DFT results

crystal  system  theory  remark  valence band maximum relative to the vacuum above [eV]  conduction band minimum relative to the vacuum above [eV]
Se-Ga-Ga-Te-Te-Ga-Ga-Se (bottom to top) Ga2SeTe bilayer of GaSe-type layers in AbbA CbbC stacking  sites lettered from the bottom, anions in capitals  optB86b-vdW  not checked against measurements  -5.548  -4.520